DFT results

At the MS0 level, CrV2WN4 [P-6m2] (P-6m2 order with 9% unlike pairs) (remark: doubtful: it includes the strain energy of another functional's geometry) shows a total energy with respect to the P-6m2 configuration with 18% unlike-atom pairs of 7.971 meV/atom.

At the HSE06 level, chromium molybdenum vanadium nitride (Cr2MoVN4) [#156] (P3m1 configuration, 9% heteroatomic pairs) (remark: doubtful: it includes the strain energy of another functional's geometry) shows a total energy with respect to the P-6m2 configuration with 18% unlike-atom pairs of 67.09 meV/atom.